Simulation summary

HSE06 hybrid DFT run on cubic CsRbV2N4 (F-43m) finished: calculated smallest direct gap = 1.329 eV
HISS run on orthorhombic Mo2Ru (Cmme) finished: density of states within about 0.2 eV of the Fermi level = 0.511 states/eV per atom
DFT (PBEsol) run on Al3BN2P2 (P-4m2) finished: bulk modulus = 151 GPa
DFT (PBEsol) run on tetragonal Be2CuGaS4 (I-42m) finished: calculated smallest direct gap = 2.355 eV
DFT-LDA run on WRu2Cu (P4/mmm), on the lattice of WPt2Cu (remark: doubtful) finished: mean Fermi velocity = 3.647 10⁵ m/s
DFT-LDA run on ZrRhPdAu (Pmmm), +1.6% uniaxial strain along [010] finished: density of states within about 0.2 eV of the Fermi level = 0.189 states/eV per atom, mean Fermi velocity = 3.753 10⁵ m/s, energy relative to the unstrained cell = 2.428 meV/atom, uniaxial stress, positive in tension = 3.247 GPa
rSCAN run on delafossite CuAlO2 (R-3m) (remark: doubtful: it includes the strain energy of another functional's geometry) finished: formation energy = -2.4 eV per atom
PET-MAD-S 1.6+D3(BJ) (machine-learned potential) run on tetragonal Zn4SSe2Te (I-42m) finished: formation energy = -0.8 eV per atom